DFT results

Lu₁₂MnTa₃O₂₈ in C2, #5 by r2SCAN -> volume 12.5 Å³ per atom
ZnAlSbTe in Pmn2₁, #31 by HSE06 -> computed least direct gap 2.11 eV, computed band gap with spin-orbit coupling 1.89 eV, density 4.86 g/cm³, energy above competing phases 11 meV/atom
AgPd3O4 in Pm-3n by r2SCAN -> magnetic moment 0.06 μB per atom
NiIn24As7Se48 in P1 by r²SCAN+rVV10 -> shear modulus 10 GPa, Young's modulus 27 GPa
Ag₂CdSiTeSe₃ in Cm, #8 by r²SCAN+rVV10 -> formation energy -0.34 eV per atom
Cu23Ag17 in P1, interstitial O by r2SCAN -> binding energy of one added O atom 0.94 eV, volume that one added O atom takes up 10.4 Å³, change of the cell's net moment with one O atom added 0.00 μB
(010)-oriented Nd₃SbSe₂ surface in Immm, #71 by r2SCAN (remark: on (010), N next to Nd, H to Nd and Sb) -> barrier to splitting adsorbed NH3 in r2SCAN 1.70 eV, barrier to splitting gaseous NH3 in r2SCAN 0.82 eV, transition-state energy for splitting NH3 in r2SCAN 0.815 eV
(112̄)-oriented Zr₁₀N₈H surface in P1̄, #2 by RPBE -> adsorption energy of H by RPBE -0.51 eV, adsorption energy of OH by RPBE -1.263 eV, adsorption energy of H less that of OH by RPBE 0.75 eV
(0001)-oriented Sc₅Pt₃ surface in P6₃/mcm, #193 by r2SCAN -> work function 3.20 eV
B19 WIr by PBEsol -> bulk modulus 364 GPa
cubic perovskite BaSiO₃ by HSE06 -> volume 10.8 Å³ per atom
B1 CdS by G0W0 from r²SCAN (with r²SCAN's spin-orbit coupling added) -> computed least direct gap by G0W0 with spin-orbit coupling 2.86 eV, computed excess of the least direct gap over the band gap by G0W0 with spin-orbit coupling 1.50 eV